Simulation summary

NaGeTaO5 (C2/c), (001) surface by r²SCAN -> E_surf 1.22 J m⁻²
Zn12SnSi5O24 (P1, No. 1) by r²SCANh -> calculated smallest direct gap 4.02 eV, calculated band gap in the presence of spin-orbit coupling 4.02 eV, theoretical density 4.45 g cm⁻³, ΔE vs. competing phases 35 meV per atom